Simulation summary

Formula  System  Functional  Remark  Result
H interstitial near the o-Hf₀.₅Zr₀.₅O₂(100)/a-Al₂O₃ interface  3.5 Å into the amorphous Al2O3 from interface 1, bonded to 1 O at charge +1, bonded to 2 Al at charge -1, Fermi level at the VBM of orthorhombic Hf0.5Zr0.5O2, against H2 molecules  DFT-HSE06  one site in one model; not checked against measurements  formation energy (charge 0) 2.53 eV; formation energy (charge -1) 5.03 eV
SiHI2 adsorbed on Si-terminated NbSi2(10-12) precovered with 7.8 CH3O per nm²  1.53 nm² cell  optB88-vdW//rev-vdW-DF2  the same calculation in rev-vdW-DF2 missed its lab check on clean surfaces; the surface itself rearranges; includes a transfer of charge that depends on the cell, and is probably overstated  formation energy (against HI(g), SiH4(g) and H2(g)) -1.43 eV